Computed values

[r²SCAN+rVV10 on rescaled r²SCAN geometries] NiSi2 (Fm-3m), bound C–vacancy pair, with the vacancy on the Si site, (remark: not checked against measurements): base-10 logarithm of the number of vacancies per host atom needed to bind half of the carbon atoms at 100 °C = -10.4, base-10 logarithm of the number of vacancies per host atom needed to bind half of the carbon atoms at 400 °C = -5.6, base-10 logarithm of the number of vacancies per host atom needed to bind half of the carbon atoms at 800 °C = -3.4
[ωB97M-V/SMD//B3LYP-D4] reaction of HF with InF2(H2O)–NHIn(OH)2(H2O) (model compound for InN) that cleaves the In–N linkage in aqueous solution, 3 extra explicit H2O, [etchant] = 1 M, incoming ligand coordinates to the metal first (remark: this method missed its lab check; the metal has fewer neighbors than in many solids, so may react far more easily than its film; the metal may hold too few waters; ωB97M-V's barriers on metals are below measured ones; forms with a further bridge, which can be much lower, were left out): gas-phase electronic term ΔE‡_gas of the Gibbs energy of activation at 25 °C = 64.9 kJ mol⁻¹, continuum solvation contribution to ΔG‡ at 25 °C = 11.5 kJ mol⁻¹, contribution of the zero-point energy change to the free energy of activation at 25 °C = -2.8 kJ mol⁻¹, thermal enthalpy term ΔH‡_therm of the Gibbs energy of activation at 25 °C = -3.4 kJ mol⁻¹, ΔG‡ − ΔH‡ at 25 °C (entropic term, −TΔS‡) = 6.7 kJ mol⁻¹
[DD-r²SCAN] wurtzite GaN (P63mc), interstitial H next to interstitial N, net spin 1 μB at charge +1 and 0 μB at charge 0: (0/1+) CTL above the VBM = 2.00 eV, (0/1+) CTL below the CBM = 1.69 eV
[transition-state theory with Eckart tunneling on r²SCAN-D4//ωB97X-D3(BJ)] the gas-phase abstraction Ni(tmeda)Cl2 + F → Ni(CH3N(CH2)CH2CH2N(CH3)CH3)Cl2 + HF, tmeda: tetramethylethylenediamine (remark: not checked against measurements; in ωB97M-V at 300 °C it's limited by collisions, so only an upper bound; spin-contaminated; part of the path wasn't followed, so the barrier may be higher; overstated, as the saddle lies below the reactants): log₁₀[k∞(100 °C)/(cm³ molec⁻¹ s⁻¹)] = -9.3, log₁₀[k∞(200 °C)/(cm³ molec⁻¹ s⁻¹)] = -9.2, log₁₀[k∞(300 °C)/(cm³ molec⁻¹ s⁻¹)] = -9.2, log₁₀[k∞(400 °C)/(cm³ molec⁻¹ s⁻¹)] = -9.2